Simulation summary

Formula & System & Functional & Remark & Result \\
\hline
layered hexagonal (held flat) AlN with Be on 8.33% of the cation sites and Hf on 8.33% of the cation sites & stress-free, one quasi-random Al40Be4Hf4N48 cell & r2SCAN+rVV10 & not checked against measurements & a 3.298 Å; c lattice parameter 4.232 Å \\
unsupported (101) nanosheet comprising 8 cationic layers of orthorhombic Pca21-ZrO$_{2}$ & polar axis along c, 3 O replaced by NH on each surface per 37 Å² cell & HSE06 on r2SCAN+rVV10 geometries & not checked against measurements; includes the effect of the field from its faces' net charge; it may have no barrier to the lower form; only metastable & surface excess energy per unit area, averaged over the top and bottom surfaces and referenced to the crystal and free NH$_{3}$ and H$_{2}$O at 0 K 2.914 J m⁻²; energy above the monoclinic bulk (space group P21/c), with NH$_{3}$ and H$_{2}$O referenced to the free molecules at 0 K 905.7 meV per cation \\